DFT results

diffusion of the pair of substitutional Cu and a vacancy on Si sites along the (011) twin boundary in MnP-type NiSi was studied in r2SCAN (remark: not checked against measurements), where its segregation energy from the same defect in bulk NiSi (negative if bound) equals -0.32 eV.